DFT results

* SrYAlTiO$_{6}$ [R3, No. 146]: DD-RSH-CAM with spin-orbit coupling calculated difference between the lowest direct and fundamental band gaps (E$_{dir}$ − E$_{g}$) in DD-RSH-CAM 0.06 eV
* BeSiO3 [Aem2]: DD-RSH-CAM calculated difference between the lowest direct and fundamental band gaps (E$_{dir}$ − E$_{g}$) in DD-RSH-CAM 0.18 eV
* NaIO$_{3}$ [R3c, No. 161]: DD-RSH-CAM with spin-orbit coupling calculated difference between the lowest direct and fundamental band gaps (E$_{dir}$ − E$_{g}$) in DD-RSH-CAM 0.00 eV
* CuBS$_{2}$ [R3c, No. 161]: DD-RSH-CAM with spin-orbit coupling calculated difference between the lowest direct and fundamental band gaps (E$_{dir}$ − E$_{g}$) in DD-RSH-CAM 0.07 eV